monoclinic hafnium dioxide, tin-for-hafnium substitution paired with the nitrogen interstitial, charge 0, spin 1/2, about C1 symmetry, nucleus: Hf with 6 O at 2.03 to 2.23 Å and 1 N at 2.41 Å, 2.41 Å from the atom with the most spin; r²SCAN on HSE06 geometries (remark: the isotropic part lacks core polarization); ¹⁷⁷Hf isotropic hyperfine parameter a_iso 39.2 MHz; ¹⁷⁷Hf dipolar HFC A_dip (A∥ = A_iso + 2A_dip) 5.33 MHz